| compound | case | theory | remark | absolute IR intensity A per cell (E-field perpendicular to the surface) [km/mol] |
|---|---|---|---|---|
| hydroxylated m-HfO2(-111) (2.3 terminal OH and 2.3 μ-OH per nm²) | band of the Si-C stretch of CH3 bonded to Si (mixed with the rock of CH3 bonded to Si; 2 modes per cell) at the reacting site after the step O-H* + SiMe2(NMe2)2 → O-SiMe2(NMe2)* + HNMe2, cell area 1.3 nm² | r²SCAN+rVV10 | not checked against measurements; the product may have lower forms | 8.7 |
| β-Si3N4(0001) with 6.0 Si-H and 6.0 NH per nm² | band of the N-H stretch of NH bonded to two Si (9 modes per cell), cell area 1.5 nm² | r²SCAN+rVV10 | not checked against measurements | 49 |